With HSE06 on r²SCAN geometries, we obtain for an O atom (bonded to 1 In and 2 Ga at 1.83 to 2.25 Å) in low-density a-InGaZnO$_{4}$ (ρ = 5.53 g/cm³) (pristine, quenched model 5) (remark: such values missed their lab check; a learned potential made the glass) a quadrupole coupling C_Q of ¹⁷O of 5.36 MHz.